Computed values

Within LAK ΔSCF on r²SCAN geometries, an In atom (neighbours O at 2.04, 2.13, 2.14, 2.18 and 2.30 Å; nearest metal Zn at 3.14 Å; 3.21 Å from the defect) at interstitial H (charge +1; as a hydroxyl; nearest metals Zn at 2.5 Å, Zn at 2.6 Å, Zn at 2.6 Å, In at 2.7 Å and In at 3.2 Å) in amorphous InGaZnO4 of low density (5.24 g/cm³) (remark: not checked against measurements; a learned potential made the glass; includes a lasting rearrangement of the glass; without the cell's charged background, about 0.2 eV higher per unit of positive charge) is found to have an In 3d binding energy relative to the average for indium in the defect-free film of -0.09 eV.